Simulation summary

Ru2Ni3Al2Si3 (space group Amm2) was studied in HSE06 hybrid DFT (remark: doubtful: the cell and its end members may not have kept one structure), where its ΔE_mix vs. Cmmm Ru2Ni3Al5 and Cmmm Ru2Ni3Si5 equals -74.94 meV atom⁻¹.
Within DFT (PBEsol), Ru2Ni3Al3Si2 (space group Amm2) (remark: doubtful: the cell and its end members may not have kept one structure) is found to have a ΔE_mix vs. Cmmm Ru2Ni3Al5 and Cmmm Ru2Ni3Si5 of -68.89 meV atom⁻¹.